## SiP, sheet
DFT (PBEsol) results
electron affinity: 4.0 eV